| compound | space group | system | theory | result |
|---|---|---|---|---|
| Gd5Po2O10Cl3 | C2/m | - | r2SCAN | mean Bader basin volume (Gd) 14.9 Å³; mean Bader basin volume (Po) 20.4 Å³; mean Bader basin volume (O) 14.6 Å³; mean Bader basin volume (Cl) 30.5 Å³ |
| monoclinic Cl6In2Pa | P21/c | - | r2SCAN+rVV10 | mean Bader basin volume (In) 30.5 Å³; mean Bader basin volume (Pa) 19.2 Å³; mean Bader basin volume (Cl) 32.0 Å³ |
| monoclinic Ni(NH3)2C2O4 | C2/c | - | r2SCAN+U+rVV10 | mean Bader basin volume (Ni) 9.3 Å³; mean Bader basin volume (C) 5.3 Å³; mean Bader basin volume (O) 15.8 Å³; mean Bader basin volume (N) 16.2 Å³; mean Bader basin volume (H) 3.6 Å³ |
| tetragonal Pd6VY | P4/mmm | - | r2SCAN | shear modulus 68.7 GPa; Young's modulus 180 GPa; Poisson ratio 0.31; density 10.2 g/cm³; hydrostatic bulk modulus 156 GPa; universal anisotropy index 0.32 |
| La2Au5Al8Si2 | Cmmm | - | r2SCAN | mean Bader basin volume (La) 21.9 Å³; mean Bader basin volume (Au) 35.9 Å³; mean Bader basin volume (Al) 8.2 Å³; mean Bader basin volume (Si) 21.3 Å³ |
| cubic FeRhSnTi | F-43m | Sn-119 Mossbauer data | r2SCAN | isomer shift against CaSnO3 or SnO2 (Sn) 1.22 mm/s; quadrupole splitting (Sn) -0.05 mm/s; field gradient Vzz (Sn) 0.62 ×10²¹ V/m²; field gradient's asymmetry (Sn) 0.00 |
| rhombohedral CaCuGaNi | R3m | - | r2SCAN | quadrupole coupling size (Ni) 16.2 MHz; highest NQR line (Ni) 8.08 MHz; field gradient Vzz (Cu) 6.90 ×10²¹ V/m²; field gradient's asymmetry (Cu) 0.00; quadrupole coupling size (Cu) 36.7 MHz; highest NQR line (Cu) 18.3 MHz |
| D03 Fe3Ge | - | - | r2SCAN | interband ε2 (3 eV) 11; interband ε2 (5 eV) 6.7 |
| monoclinic Br6SrTiTl | Cc | - | r2SCAN+U+rVV10 | magnetic moment 0.11 μB per atom |
| orthorhombic AmCsI3 | Cmcm | - | r2SCAN+rVV10 | electron density of states mass 0.42 m_e; effective density of conduction states at 300 K 6.8e+18 per cm³; distance to the next conduction band of its spin 0.05 eV; distance to the conduction bottom of the other spin 0.62 eV; hole mass 4.8 m_e; hole density of states mass 5.4 m_e |
| tetragonal Mo2PtTa3 | P4/mmm | - | r2SCAN | interband ε2 (3 eV) 16; interband ε2 (5 eV) 16 |
| hexagonal strontium chlorophosphate | P63/m | - | r2SCAN | gap slope with pressure 66.0 meV/GPa; calculated gap slope with log volume -4.91 eV; calculated least direct gap slope with log volume -4.98 eV; hydrostatic bulk modulus 74.4 GPa |
| cubic Cr4NiS8Zn | F-43m | - | HSE06 | calculated band gap 1.36 eV |
| BaPb2Te3 | Immm | - | r2SCAN shifted to the HSE06 gap+SOC | refractive index at long wavelengths 3.82; electronic permittivity 14.6; refractive index at 589 nm 4.76; birefringence at long wavelengths 0.379; birefringence at 589 nm 0.330; onset of direct absorption at 1 per μm 1.13 eV |
| SnOF2 | Pca21 | - | r2SCAN+rVV10 shifted to the HSE06 gap | refractive index at 589 nm (along a) 1.73; refractive index at 589 nm (along b) 1.73; refractive index at 589 nm (along c) 1.72 |
| triclinic MoO6SiV2 | P1 | - | r2SCAN+U | effective density of valence states at 300 K 1.3e+20 per cm³; distance to the next valence band of its spin 0.11 eV; distance to the valence top of the other spin 1.48 eV |